{"compound": "clean W(110) surface", "system": "reaction Zr(NMe2)4 → C8H23N4Zr* + H* (by C-H scission; Zr(NMe2)4 = tetrakis(dimethylamido)zirconium) at a full inhibitor layer of acetic acid (bound by AcOH → C2H3O2* + ½ H2; 7.4 per nm²), A = 1.48 nm² per cell", "method": "r2SCAN+rVV10", "remark": "not checked against measurements; the inhibitors move aside, over an unknown barrier", "energy of the transition state with respect to the separated reactants [eV]": 1.99, "Ea from the adsorbed state [eV]": 2.60, "shift of the transition-state energy by the inhibitor, inhibited less uninhibited surface, each at its best site [eV]": 5.77, "ΔE_rxn (separated reactants → adsorbed products) [eV]": 0.85}
{"compound": "amorphous SiO2 with 4.1×10¹⁴ OH/cm²", "system": "reaction [CH3O3S]* + Mo(CO)6 → [CH3O3S]Mo(CO)5* + CO at a full inhibitor layer of methanesulfonic acid (bound by MeSO3H + OH* → CH3SO3* + H2O; 3.4 per nm²), A = 1.45 nm² per cell", "method": "ωB97M-V//r2SCAN+rVV10", "remark": "not checked against measurements; one patch of a glass that a learned potential made; the slab has a lower form", "energy of the transition state with respect to the separated reactants [eV]": 0.77, "Ea from the adsorbed state [eV]": 1.44, "ΔE_rxn (separated reactants → adsorbed products) [eV]": 0.25, "E(separated products) − E(separated reactants) [eV]": 0.44}
{"compound": "clean Ru(0001) surface", "system": "reaction [C4H7O]* + Ru(dmbd)(CO)3 → [C4H7O]Ru(dmbd)(CO)2* + CO (Ru(dmbd)(CO)3 = tricarbonyl(2,3-dimethylbutadiene)ruthenium) at a full inhibitor layer of butanal (bound by butanal → C4H7O* + ½ H2; 3.8 per nm²), less one molecule per cell,, A = 1.57 nm² per cell", "method": "r2SCAN+rVV10", "remark": "not checked against measurements; a spectator ligand has slipped on or left its metal", "energy of the transition state with respect to the separated reactants [eV]": -0.29, "Ea from the adsorbed state [eV]": 0.92, "ΔE_rxn (separated reactants → adsorbed products) [eV]": -0.42}
{"compound": "pristine TiN(100)", "system": "reaction [C6H5N]H* + TiCl4 → [C6H5N]TiCl3* + HCl at a full inhibitor layer of aniline (bound by aniline → C6H6N* + ½ H2; 4.5 per nm²), less one molecule per cell,, A = 1.78 nm² per cell", "method": "rev-vdW-DF2//r2SCAN+rVV10", "remark": "not checked against measurements; a lower path may exist; the top may be a constrained point on the way into the layer", "energy of the transition state with respect to the separated reactants [eV]": 0.09}
{"compound": "amorphous SiOCN with 11 at.% H (Si40O40N18C10H14 model)", "system": "reaction Si-N + H2O → Si-OH + H-N of one molecule with one Si-N bond, one typical site, r(Si–N) = 1.72 Å, CN of attacked Si = 2 O + 2 N, CN of leaving N = 3 Si, θ(Si–N–Si) = 122°, 127° from the reacting bond", "method": "r2SCAN+rVV10", "remark": "barely checked against measurements; the glass is a bond-switching model; probably about 0.2 eV too low, to judge by coupled cluster on molecules; the attacked bond doesn't fully break", "reaction barrier measured from the free molecule and the empty glass [eV]": 1.27, "Ea (from the molecule's lowest state next to the bond) [eV]": 1.67}
{"compound": "clean Mo(110) surface", "system": "reaction MoO2(acac)2 → C10H13MoO6* + H* (by C-H scission; MoO2(acac)2 = bis(acetylacetonato)dioxomolybdenum) at a full inhibitor layer of acetic acid (bound by AcOH → C2H3O* + O* + ½ H2; 3.9 per nm²), less one molecule per cell,, A = 1.54 nm² per cell", "method": "rev-vdW-DF2//r2SCAN+rVV10", "remark": "not checked against measurements", "energy of the transition state with respect to the separated reactants [eV]": -1.80, "Ea from the adsorbed state [eV]": 1.08, "shift of the transition-state energy by the inhibitor, inhibited less uninhibited surface, each at its best site [eV]": 4.03}
{"compound": "methyl-terminated OSG (SiCOH) with Me/Si ≈ 0.67 (Si27C18O45H54 cell)", "system": "reaction Si-O + HF → Si-F + H-O of one molecule with one Si-O bond, minimum over the sampled bonds of this type", "method": "PBE0-D3(BJ) on r2SCAN+rVV10 geometries", "remark": "barely checked against measurements; the glass is a bond-switching model; probably about 0.2 eV too low, to judge by coupled cluster on molecules", "reaction barrier measured from the free molecule and the empty glass [eV]": 0.69}
{"compound": "a-Si3N4 with 4.3 NH2/nm² and 4.3 NH/nm²", "system": "reaction N-H* + Ru(EtCp)2 → N-Ru(EtCp)* + EtCpH (Ru(EtCp)2 = bis(ethylcyclopentadienyl)ruthenium) at a full inhibitor layer of butanoic acid (bound by nPrCOOH + NH2* → C4H7O2* + NH3; 4.3 per nm²), less one molecule per cell,, A = 1.16 nm² per cell", "method": "r2SCAN+rVV10", "remark": "not checked against measurements; an unconfirmed saddle; its edge-sharing tetrahedra may be unusually reactive; one patch of a glass that a learned potential made; the slab has a lower form", "energy of the transition state with respect to the separated reactants [eV]": 3.26, "Ea from the adsorbed state [eV]": 4.05, "shift of the transition-state energy by the inhibitor, inhibited less uninhibited surface, each at its best site [eV]": 1.65}
{"compound": "amorphous HfO2 with 6.7×10¹⁴ OH/cm²", "system": "reaction HfCl4 → HfCl3* + Cl* at a full inhibitor layer of methanesulfonic acid (bound by MeSO3H + OH* → CH3SO3* + H2O; 4.2 per nm²), less one molecule per cell,, A = 1.19 nm² per cell", "method": "ωB97M-V//r2SCAN+rVV10", "remark": "not checked against measurements; one patch of a glass that a learned potential made; the reference layer relaxed to a lower form", "energy of the transition state with respect to the separated reactants [eV]": -0.65, "Ea from the adsorbed state [eV]": 0.74, "shift of the transition-state energy by the inhibitor, inhibited less uninhibited surface, each at its best site [eV]": 1.90}
{"compound": "hydrogenated amorphous silicon carbonitride (SiCN:H) with 39% H (modelled as Si36N22C28H54)", "system": "reaction Si-CH3 + HF → Si-F + CH4 of one molecule with one Si-CH3 bond, at one 1.87 Å bond picked as typical, with the attacked Si bonded to 1 H and 3 C, and the leaving C to 3 H and 1 Si at angles of 105°, 113° and 114° to the bond", "method": "r2SCAN+rVV10", "remark": "barely checked against measurements; the glass is a bond-switching model; probably about 0.2 eV too low, to judge by coupled cluster on molecules", "reaction barrier measured from the free molecule and the empty glass [eV]": 1.39, "Ea (from the molecule's lowest state next to the bond) [eV]": 1.99}
{"compound": "OH-terminated wz-CoO(0001), 5.7 bridge-bonded OH per nm², a model for cobalt's native oxide", "system": "reaction HfCl4 → HfCl3* + Cl* at a full inhibitor layer of acetylacetone (enol) (bound by Hacac + OH* → C5H7O2* + H2O; 2.8 per nm²), A = 1.40 nm² per cell", "method": "rev-vdW-DF2//r2SCAN+rVV10", "remark": "not checked against measurements; an unconfirmed saddle; this method nearly closes the oxide's gap", "energy of the transition state with respect to the separated reactants [eV]": -2.21, "shift of the transition-state energy by the inhibitor, inhibited less uninhibited surface, each at its best site [eV]": 0.14}
{"compound": "AlN(0001) fully covered by NH2 and NH3 in a 3:1 ratio, one per top Al site", "system": "reaction N-H* + Hf(NO3)4 → N-Hf(NO3)3* + HNO3, A = 1.00 nm² per cell", "method": "ωB97M-V//r2SCAN+rVV10", "remark": "r2SCAN+rVV10 missed its lab check on barriers; a higher saddle may lie on the way; the polar slab has an unscreened field", "energy of the transition state with respect to the separated reactants [eV]": 1.10}